Computed values

Crystal & Space group & System & Functional & Remark & Result \\
\hline
YNi2B2C (yttrium nickel borocarbide) & I4/mmm & (100) surface, t_film = 5.3 Å & r²SCAN & doubtful: it includes the strain energy of another functional's geometry & γ_surf 2.4 J/m² \\
Ge3Si & P63mc & (10-10) surface, 3.4 Å film, hydrogen-capped & GGA-PBEsol & - & E_vac − E_CBM 3.2 eV \\
CsSrI2Cl & Pm & - & GGA-PBE & - & electron effective mass m* 0.35 m_e \\
ordered Sn0.5Si0.5O2 & C2 & - & GGA-PBEsol & - & hole effective mass (harmonic mean over directions) 2.176 m_e; GH 13.04 GPa; polycrystalline Young's modulus (Hill) 32.59 GPa; VRH Poisson's ratio 0.250; longitudinal sound velocity vl (polycrystalline) 3.457 km/s; transverse sound velocity vt of the polycrystalline aggregate 1.996 km/s \\
La2Pd4AsP3 & Amm2 & - & r²SCAN & - & D_calc 7.975 g cm⁻³; average nearest-neighbor distance 2.553 angstrom; a-axis length 6.021 angstrom; b 5.999 angstrom; lattice constant c 10.04 angstrom; average bond length from As to its 5 closest atoms 2.578 angstrom \\
In4NSb3 & Amm2 & - & LDA & - & mean density of states in a window of roughly ±0.4 eV centred on EF 0.317 states/eV per atom \\
Ca3PI3 & Pm-3m & - & GGA-PBE & - & a-axis length 6.207 angstrom \\
In2Ga4As5N & Cm & - & PBE+D3 & - & mean density of states in a window of roughly ±0.4 eV centred on EF 0.096 states/eV per atom \\
Pt3SSe5 & - & point defect Sb_S in a sheet, 1 of 4 replaced & HSEsol & doubtful: the k-mesh, or the interpolation on it, may be too coarse & theoretical electronic gap between occupied and empty levels 0.231 eV \\
CoPd & Pmmn & (100) surface, 4.0 Å film & GGA-PBEsol & - & γ_surf 2.2 J/m² \\
Cd2Zn2Se3Te & Cm & - & GGA-PBEsol & - & shortest nearest-neighbor distance 2.473 angstrom \\
PbGeTi2O6 & I4mm & - & GGA-PBE & - & average ε∞ 5.739; isotropically averaged refractive index n(λ → ∞) 2.396 \\